PBEsol gives YPtInAl4 (space group P4/mmm) a lowest ω_opt(Γ) (< 0 if imaginary) of 88.61 1/cm, a phonon-limited basal-plane resistivity at room temperature of 14.27 micro-ohm cm, a c-axis resistivity due to electron-phonon scattering at room temperature of 35.83 micro-ohm cm, an electron-phonon coupling parameter of 0.395 and a mean free path of electrons at room temperature of 8.835 nm.

r2SCAN gives delafossite RhPdO2 (uniaxially strained by -3% along [11-20]) a volume per atom of 11.9 Å^3/atom.

PBEsol predicts that orthorhombic Mg2Si3 (space group Pnnm, #58) has an E_form of 0.23 eV per atom.

PBEsol predicts that beta-molybdenum digermanide ([001]–[100] shear strain: +3%) (remark: without LO-TO splitting) has a highest optical phonon frequency at Γ of 265 1/cm.

HSE06 predicts that Cu2CdSnS2Te2 (space group C2) has a volume per atom of 25.7 Å^3/atom.

evGW0@r2SCAN predicts that orthorhombic Na3HF2 (space group Immm, #71) (+1.6% strain along [001], no Poisson relaxation) has a calculated energy band gap of 8.61 eV.

r2SCAN gives HfTiAl4 (space group F-43m) a volume per atom of 16.5 Å^3/atom.

r2SCAN+SOC predicts that monoclinic V2Al3 (space group C2/m, #12) has an E_form of -0.28 eV per atom.

HSE06 predicts that cubic Cd2Si (space group Fm-3m, #225) has an E_form of 0.21 eV per atom.

r2SCAN gives orthorhombic SrPtSiGe2 (space group Fmm2, #42) a density of states N(E) averaged over approximately EF ± 0.4 eV of 0.312 states/eV per atom, a maximum zone-centre phonon frequency ω_max of the modelled cell of 336.0 1/cm and a mixing enthalpy with respect to I4mm SrPtGe3 and I4mm SrPtSi3 of 8.571 meV atom⁻¹.

PET-OMat-S (machine-learned potential) predicts that tetragonal ZrTaRu2 (space group P4/mmm, #123) (remark: without LO-TO splitting) has a highest optical phonon frequency at Γ of 206 1/cm.

r2SCAN+rVV10 predicts that Mg3Sc3Au2 (space group P-62m) (on the lattice of Mg3Sc3Rh2) has a density of states N(E) averaged over approximately EF ± 0.2 eV of 0.721 states/eV per atom.

PBEsol gives tetragonal Cd3Pt4Cu (space group I4/mmm, #139) a bulk modulus of 181 GPa.

r2SCAN predicts that Al5AsSb4 (space group Imm2) (at 2 GPa) has a calculated smallest direct gap of 1.207 eV.

r2SCAN+D3(BJ) gives trigonal Hf4ZrS9Te (space group P3m1, #156) (uniaxially strained by +3% along [11-20]) a ⟨ε⊥⟩ of -0.578 %.

HSE06 gives tetragonal Mg4Au3Ga (space group P4/mmm, #123) an E_form of -0.46 eV per atom.